Computed values

calcium nickel arsenide CaNi2As2 in I4/mmm, No. 139 / r²SCAN / highest phonon energy ħω_max 30 meV
indium monosulfide (InS) in Pnnm, No. 58, evaluated at temperature T = 300 K / r²SCAN / frequency at 50% cumulative lattice thermal conductivity for 100 nm grains 47 cm-1 / frequency at 90% cumulative lattice thermal conductivity for 100 nm grains 101 cm-1
barium lutetium sulfide BaLu2S4 in Pnma, No. 62, evaluated at temperature T = 600 K / r²SCAN / κL ∥ a (within one 100 nm grain) 1.1 W m⁻¹ K⁻¹ / intragranular κ_lat along the b axis (grain size 100 nm) 2.0 W m⁻¹ K⁻¹ / c-axis κph within one 100 nm crystallite 1.2 W m⁻¹ K⁻¹
orthorhombic ZnSiN2 in Pna21, electrons / r²SCAN+SOC / Seebeck coefficient at 300 K and a carrier concentration of 1e+18 cm⁻³ -356 μV/K / Seebeck coefficient at 300 K and a carrier concentration of 1e+19 cm⁻³ -171 μV/K / Seebeck coefficient at 300 K and a carrier concentration of 1e+20 cm⁻³ -49 μV/K
gallium tantalate (GaTaO4) in Pnc2, No. 30, evaluated at temperature T = 600 K / r²SCAN / cubic-to-harmonic force ratio in percent at classical thermal displacements 18 / 4ph percentage of the scattering rate of heat-carrying modes 9 / 100 × κC/(κP + κC) 22
Sr2Bi2O2Se3 in C2/m, electrons / r²SCAN+SOC (remark: The undoped crystal's own electrons and holes change the coefficient by 10 μV/K or more up to 10¹⁸ per cm³ at 900 K, and the second set's often at heavier doping and lower temperature too. Those values hang on the gap, and on giving electrons and holes the same relaxation time. r2SCAN usually makes a gap too narrow. HSE06 gives these bands a gap of 1.25 eV) / Seebeck coefficient at 900 K and a carrier concentration of 1e+18 cm⁻³ -577 μV/K / Seebeck coefficient at 900 K and a carrier concentration of 1e+19 cm⁻³ -475 μV/K / Seebeck coefficient at 900 K and a carrier concentration of 1e+20 cm⁻³ -280 μV/K / Seebeck coefficient at 900 K and a carrier concentration of 1e+21 cm⁻³ -103 μV/K
L21 GaHfNi2 / r²SCAN / pressure shift rate of the highest-frequency vibrational mode 2.3 cm-1/GPa / mode gamma of the highest-energy phonon 2.07 / lowest Grüneisen parameter among modes from 50 cm-1 upward 2.03 / B0 177 GPa
yttrium indium selenide YInSe3 in R3m, No. 160 / r²SCAN and r²SCAN+rVV10 / high-frequency dielectric constant 6.67 / ionic contribution to the dielectric constant 4.66 / RI 2.58 / birefringence magnitude 0.027 / R (below Eg) 0.195 / αe 22.5 Å³ per formula unit